First-principles data

We ran optB88-vdW//rev-vdW-DF2 on the reaction AlH3(N(CH3)3)* → AlH3* + N(CH3)3* on Al-terminated Al3Ti(110) precovered with 3.6 N(CH3)2 per nm² (1.4 nm² cell) (remark: the same calculation in rev-vdW-DF2 missed its lab check on clean surfaces' barriers; getting through the layer probably has a higher barrier; no saddle, as the path falls straight to the products) and found that its maximum energy along the proposed reaction path, relative to the gas-phase reactant is -0.66 eV.
When *RhCl(PF3)2 → *Rh(PF3)2 + *Cl on Rh(111) predosed with boron to 23.5 atoms nm⁻² (1.57 nm² cell) is calculated with rev-vdW-DF2 (remark: this method missed its lab check on clean surfaces' barriers; the layer has a lower arrangement that the search missed; the surface itself rearranges; the search may have missed a lower arrangement of the layer; no saddle, and the path may rise further), the maximum energy along the proposed reaction path, relative to the gas-phase reactant is -4.00 eV.